DFT results

Crystal	Symmetry	System	Functional	Result
Hf3CrCo8	R3m	-	r2SCAN	average volume of hafnium atoms by Bader partitioning 13.4 Å³; average volume of chromium atoms by Bader partitioning 12.5 Å³; average volume of cobalt atoms by Bader partitioning 13.3 Å³
CrPd$_{6}$Te	P4/mmm, tetragonal	-	r2SCAN	bulk modulus K 156 GPa
LiSrCoF$_{6}$	P2$_{1}$/c, monoclinic	-	r2SCAN+U	first-order pressure coefficient of the electronic gap -20.8 meV/GPa; calculated volumetric deformation potential of the energy gap 1.18 eV; calculated hydrostatic deformation potential of the lowest direct gap (dE/d ln V) 1.18 eV; volume dependence of the magnetic moment, ∂ln m/∂ln V 0.01; bulk modulus B 56.5 GPa
ordered Ta$_{0.5}$Nb$_{0.5}$Fe$_{2}$	F-43m, cubic	-	r2SCAN	Ta 5d contribution to N(E$_{F}$) in states per eV per Ta atom 1.43; Nb 4d contribution to N(E$_{F}$) in states per eV per Nb atom 1.86; Fe 3d contribution to N(E$_{F}$) in states per eV per Fe atom 0.62
Y$_{4}$AuTeS$_{2}$	P2/m, monoclinic	-	r2SCAN	reflectance (λ = 450 nm) 29 %; reflectance (λ = 550 nm) 39 %; reflectance (λ = 633 nm) 50 %; reflectance (λ = 650 nm) 53 %
Ba6PtP2	C2/m	-	r2SCAN+rVV10	number of 5p electrons per barium atom in filled states 6.0; centroid of the occupied Ba 5p PDOS (E$_{F}$ = 0) -14.23 eV; number of 5d electrons per platinum atom in filled states 9.5; centroid of the occupied Pt 5d PDOS (E$_{F}$ = 0) -3.10 eV; number of 3p electrons per phosphorus atom in filled states 5.0; centroid of the occupied P 3p PDOS (E$_{F}$ = 0) -1.91 eV
DySI	Pmmn, orthorhombic	-	r2SCAN+rVV10	elastic constant C$_{11}$ 66.3 GPa; elastic constant C$_{12}$ 18.7 GPa; elastic constant C$_{13}$ 9.0 GPa; elastic constant C$_{22}$ 97.5 GPa; elastic constant C$_{23}$ 13.7 GPa; elastic constant C$_{33}$ 16.0 GPa
Zr3TiFe8	R3m	-	r2SCAN	volume per atom 14.5 Å3/atom
Sc4SnSbTe2	P2/m	119Sn Mössbauer spectrum	r2SCAN+rVV10	chemical isomer shift of tin relative to SnO$_{2}$ or CaSnO$_{3}$ 1.89 mm/s; electric quadrupole splitting at the tin nucleus 0.03 mm/s
Tm3Pt2Ga9	Immm	-	r2SCAN	average volume of thulium atoms by Bader partitioning 15.9 Å³; average volume of platinum atoms by Bader partitioning 23.0 Å³; average volume of gallium atoms by Bader partitioning 17.3 Å³
KCo(HCO$_{2}$)$_{3}$	P6$_{3}$22, hexagonal	-	HSE06	calculated min. direct gap 4.94 eV
Rb$_{2}$FeCl$_{2}$F$_{2}$	C2/m, monoclinic	-	r2SCAN+U	μ_Fe 3.33 Bohr magnetons; μ_Cl 0.04 Bohr magnetons; μ_F 0.05 Bohr magnetons
Ni$_{5}$Si$_{2}$	Cccm, orthorhombic	-	r2SCAN	unscreened intraband plasma energy 2.99 eV; minimum Drude plasma frequency over polarization directions 2.34 eV; lowest volume plasmon energy E$_{p}$ 19.68 eV; quasi-static Q$_{LSPR}$ (−ε$_{1}$/ε$_{2}$) at 633 nm 0.18; solar absorptance of an opaque sample 39 %; daylight transmittance of a 10 nm film 25 %
C$_{11}$H$_{11}$ClN$_{2}$O$_{4}$	P2$_{1}$, monoclinic	-	r2SCAN+rVV10	average C Bader charge 0.46 e; average H Bader charge 0.23 e; average O Bader charge -1.18 e; average N Bader charge -1.33 e; average Cl Bader charge -0.24 e
K$_{4}$MnF$_{6}$	R-3c, rhombohedral	-	r2SCAN+U	electron band mass 0.56 m₀
Cd2Si2AsP3	C2	-	GW (G₀W₀@r2SCAN)	calculated min. direct gap 2.03 eV; Z(VBM) 0.77; Z factor at the conduction band edge 0.80; calculated band gap including spin-orbit coupling 2.02 eV; calculated smallest same-k valence-to-conduction gap with SOC 2.02 eV
CaMg$_{3}$O$_{4}$	Pmmm, orthorhombic	-	r2SCAN	average volume of calcium atoms by Bader partitioning 10.2 Å³; average volume of magnesium atoms by Bader partitioning 4.8 Å³; average volume of oxygen atoms by Bader partitioning 14.9 Å³
Ti$_{2}$CrAu	P4/mmm, tetragonal	-	r2SCAN	ε″ (interband, 0.5 eV) 52; ε″ (interband, 0.75 eV) 32; ε″ (interband, 1 eV) 24; ε″ (interband, 1.25 eV) 24; ε″ (interband, 1.5 eV) 22; ε″ (interband, 2 eV) 20
CaPtAs	P-6m2, hexagonal	-	r2SCAN	plasma frequency ω$_{p}$ 4.98 eV; RMS Fermi velocity 6.16 ×10⁵ m/s; λ × ρ$_{0}$ 15.1 ×10⁻¹⁶ Ω m²; minimum unscreened plasma frequency 1.13 eV; largest principal plasma frequency 6.05 eV; ρλ along the most favorable axis 10.5 ×10⁻¹⁶ Ω m²
In3Sn	Immm	-	r2SCAN	N(E$_{F}$) 0.46 per eV per atom
CsTlCoCl$_{4}$	P2$_{1}$/m, monoclinic	-	r2SCAN+U+rVV10 shifted to the HSE06 gap	direct absorption onset at α = 1 μm⁻¹ 4.29 eV; calculated absorption onset relative to the band gap 0.13 eV; direct absorption onset at α = 10 μm⁻¹ 5.43 eV; coefficient of direct absorption for 589 nm light 0.00 per μm; limiting efficiency of a 0.5-micrometre-thick solar cell based on the direct absorption spectrum 0.0 %
HoSe$_{2}$	P4/nmm, tetragonal	-	r2SCAN	number of 5d electrons per holmium atom in filled states 1.9; number of 4p electrons per selenium atom in filled states 4.5; centroid of the occupied Se 4p PDOS (E$_{F}$ = 0) -3.55 eV
CaBi$_{2}$O$_{6}$	P-31m, trigonal	-	r2SCAN	hole effective mass m$_{h}$* in the (001) plane 12 m₀; m*$_{h}$,∥c 2.3 m₀
HfPd$_{4}$Zn$_{3}$	Pmma, orthorhombic	-	r2SCAN	wavelength of the dip in R(λ) 520 nm; reflectivity at the dip 43 %